Calculated properties

aluminum oxide (Al2O3), thin (0001)-oriented layer, about 11 Å thick, with In for the outermost Al | HSE06@PBE | electron affinity χ 2.2 eV
CsSbO2 (No. 15), (001)-oriented surface, 4.7 Å film | PBEsol | electron affinity χ 1.9 eV